Calculated properties

Q: What does r2SCAN meta-GGA give for neutral Ag on the La site (AgLa) (14-fold site) in La-Ag-In compound La5Ag2In in I4/mcm (32-atom host supercell)?
A: The average outward displacement of the defect's nearest neighbors is -0.103 Å and the maximum atomic displacement in the host lattice is 0.256 Å.

Task: estimate the SG4 result for the neutral Hf vacancy (VHf) (next to 8 Cu) in Hf-Ru-Cu compound Hf3RuCu2 in P4/mmm (24-atom host supercell).
Answer: electronic density of states near the Fermi level (within about 0.4 eV) 0.765 states/eV per atom

Task: estimate the HSE06 hybrid DFT result for Ti substituting for Sc (next to 1 As, 3 P and 2 S) in Sc6As2P3S in P-1 (1 in 18) (remark: doubtful: it includes the strain energy of another functional's geometry).
Answer: substitution energy E_sub 1.69 eV

Q: What does HSE06 hybrid DFT give for a (0001)-oriented D019 Ni3In surface (10.4 Å thick layer)?
A: The electronic density of states near the Fermi level (within about 0.2 eV) is 0.240 states/eV per atom, the spin polarization near the Fermi level is -8.86 % and the largest on-site spin moment is 0.921 μB.

Task: estimate the r2SCAN meta-GGA result for the (001) surface of PtNi3Si4 in P21/m (11.3 Å film).
Answer: avg. NN distance r_NN 2.286 Å, geometric slab thickness excluding atomic radii 10.00 Å and shortest nearest-neighbor distance 2.256 Å

Task: estimate the r2SCAN meta-GGA result for a (110)-oriented Hf3Zr2C2N3 surface in I4mm (9.1 Å thick layer).
Answer: electronic density of states near the Fermi level (within about 0.2 eV) 0.188 states/eV per atom

Q: What does r2SCAN meta-GGA give for the neutral K vacancy (VK) in KTiF2Cl2 in P4/mmm (24-atom host supercell)?
A: The spin polarization near the Fermi level is 98.64 %, the total spin moment per cell is 3 μB and the largest on-site spin moment is 0.591 μB.

Task: estimate the DFT (PBEsol) result for the (10-10) surface plane of Mn-Ir compound Mn5Ir in P-62m (3.8 Å thick layer) (remark: doubtful).
Answer: net magnetization 1.04 μB/atom